DFT results

Calculations on WTe₇S₁₆ [R3̄m] with HSE06+D3 yield a maximum local magnetic moment of 0.13 μB and a Js of 0.01 T.